1. GaTa$_{4}$Ge [I422, no. 97]: rSCAN density of states within about 0.4 eV of the Fermi level 0.535 states/eV per atom
2. Sn$_{2}$Ge$_{9}$Pb [P3m1, no. 156]: SevenNet-0 (machine-learned potential) elastic constant C44 10.81 GPa, Poisson's ratio (Hill average) 0.377, longitudinal speed of sound in a polycrystal 3.186 km/s, transverse speed of sound in a polycrystal 1.414 km/s, elastic Debye temperature 157.3 K